According to HSE06 on r2SCAN geometries, a Zn atom (bonded to 5 O at 1.95 to 2.45 Å) in a-InZnO (In:Zn = 1:2) (defect-free, quenched sample 6) (remark: such values missed their lab check; a learned potential made the glass) has a ⁶⁷Zn quadrupolar coupling constant C_Q of -23.2 MHz.
At the LAK on r2SCAN geometries level, a Zn atom (bonded to 4 O; 3.87 Å from the defect) at interstitial H (charge -1; as a hydroxyl; nearest metals Ga at 2.4 Å, Zn at 2.4 Å, In at 2.5 Å, In at 2.8 Å and Ga at 3.3 Å) in amorphous InGaZnO4 generated with a cooling rate of 3 K/ps (remark: such values missed their lab check; a learned potential made the glass; it may ionize in a larger cell; metals trap two of the electrons, and in HSE06 such forms are almost never as stable as charge +1; includes a lasting rearrangement of the glass; the sign means little, as η is near 1) shows a ⁶⁷Zn quadrupolar coupling constant C_Q of 24.2 MHz.
At the HSE06 on r2SCAN geometries level, a Zn atom (bonded to 5 O; to 4 O without the defect; 2.50 Å from the defect) at interstitial H (charge -1; as a hydroxyl; nearest metals Zn at 2.5 Å, Zn at 2.7 Å, In at 2.7 Å, In at 3.0 Å and In at 3.0 Å) in a-InZnO (In:Zn = 2:1) (remark: such values missed their lab check; a learned potential made the glass; the structure isn't a minimum in HSE06; it may ionize in a larger cell; metals trap two of the electrons, and in HSE06 such forms are almost never as stable as charge +1; includes a lasting rearrangement of the glass) shows a ⁶⁷Zn quadrupolar coupling constant C_Q of 22.0 MHz.
At the r2SCAN level, a Zn atom (bonded to 4 O; 2.85 Å from the defect) at interstitial H (charge +1; as a hydroxyl; nearest metals Zn at 2.4 Å, Zn at 2.4 Å, Zn at 2.6 Å, Ga at 2.8 Å and Zn at 2.8 Å) in amorphous In-Ga-Zn-O (In:Ga:Zn = 1:3:6) (remark: such values missed their lab check; a learned potential made the glass; includes a lasting rearrangement of the glass; the sign means little, as η is near 1) shows a ⁶⁷Zn quadrupolar coupling constant C_Q of -30.1 MHz and an EFG tensor asymmetry of 0.94.
At the HSE06 on r2SCAN geometries level, a Zn atom (bonded to 4 O at 1.94 to 2.12 Å) in amorphous In-Ga-Zn oxide (In:Ga:Zn = 2:3:1) (defect-free, quenched sample 3) (remark: such values missed their lab check; a learned potential made the glass) shows a ⁶⁷Zn quadrupolar coupling constant C_Q of 22.0 MHz.
At the LAK on r2SCAN geometries level, a Zn atom (bonded to 4 O; to 5 O without the defect; 3.94 Å from the defect) at an O vacancy with one H 2.2 Å away (charge -1; as H on metal; the missing O was bonded to 2 Ga and 1 Zn; the metals nearest to the vacant site are Ga at 1.4 Å, Ga at 1.6 Å, Zn at 2.4 Å, Ga at 2.7 Å and Zn at 3.1 Å) in a-GaZnO (Ga:Zn = 5:1) (remark: such values missed their lab check; a learned potential made the glass; metals trap two of the electrons) shows a ⁶⁷Zn quadrupolar coupling constant C_Q of -27.7 MHz.
According to HSE06 on r2SCAN geometries, a Zn atom (bonded to 4 O; to 5 O without the defect; 3.49 Å from the defect) at interstitial H (charge -1; as a hydroxyl; nearest metals In at 2.6 Å, In at 2.6 Å, In at 2.7 Å, In at 2.8 Å and In at 3.1 Å) in amorphous In-Ga-Zn-O (In:Ga:Zn = 10:1:1) (remark: such values missed their lab check; a learned potential made the glass; it may ionize in a larger cell; metals trap two of the electrons, and in HSE06 such forms are almost never as stable as charge +1) has a ⁶⁷Zn quadrupolar coupling constant C_Q of -24.7 MHz.
According to HSE06 on r2SCAN geometries, a Zn atom (bonded to 4 O at 1.96 to 2.08 Å) in a-GaZnO (Ga:Zn = 1:2) (defect-free, quenched sample 4) (remark: such values missed their lab check; a learned potential made the glass; the sign means little, as η is near 1) has a ⁶⁷Zn quadrupolar coupling constant C_Q of -23.6 MHz.
According to HSE06 on r2SCAN geometries, a Zn atom (with a share of the trapped electrons; neighbours O at 1.90 and 2.05 Å; nearest metal Zn at 2.45 Å; 1.75 Å from the defect) at an O vacancy (charge 0; the missing O was bonded to 1 In and 3 Zn; nearest metals Zn at 1.8 Å, Zn at 1.9 Å, In at 2.2 Å, Zn at 2.8 Å and Zn at 3.4 Å) in amorphous In-Zn oxide (In:Zn = 1:3) (remark: such values missed their lab check; a learned potential made the glass) has a ⁶⁷Zn quadrupolar coupling constant C_Q of 40.7 MHz and an EFG tensor asymmetry of 0.72.
At the HSE06 on r2SCAN geometries level, a Zn atom (bonded to 4 O at 1.94 to 2.08 Å) in amorphous In-Ga-Zn-O (In:Ga:Zn = 2:1:3) (defect-free, quenched sample 3) (remark: such values missed their lab check; a learned potential made the glass) shows a ⁶⁷Zn quadrupolar coupling constant C_Q of 19.5 MHz.
At the HSE06 on r2SCAN geometries level, a Zn atom (bonded to 3 O; to 4 O without the defect; 1.97 Å from the defect) at an O vacancy with one H 2.3 Å away (charge -1; as H on metal; the missing O was bonded to 1 In and 3 Zn; the metals nearest to the vacant site are In at 1.9 Å, Zn at 2.0 Å, Zn at 2.2 Å, Zn at 2.2 Å and In at 3.0 Å) in a-InZnO (In:Zn = 1:1) (remark: such values missed their lab check; a learned potential made the glass; it may ionize in a larger cell; metals trap two of the electrons, and in HSE06 such forms are almost never as stable as charge +1) shows a ⁶⁷Zn quadrupolar coupling constant C_Q of -13.3 MHz.
At the HSE06 on r2SCAN geometries level, a Zn atom (bonded to 4 O at 1.91 to 2.01 Å) in amorphous In-Ga-Zn oxide (In:Ga:Zn = 2:1:2) (defect-free, quenched sample 6) (remark: such values missed their lab check; a learned potential made the glass) shows a ⁶⁷Zn quadrupolar coupling constant C_Q of 22.8 MHz.